Simulation summary

According to WC, Sb (Cmmm) (remark: doubtful: it includes the strain energy of another functional's geometry) has a relative energy vs. the I41/amd polymorph of -73.48 meV/atom. According to PBE+D3(BJ), P-AuBr has a relative energy vs. the I41/amd polymorph of -20.00 meV/atom. At the SevenNet-0 (machine-learned potential) level, monoclinic CuCr2S4 (P2/m, No. 10) shows a relative energy vs. the I41/amd polymorph of 120.8 meV/atom.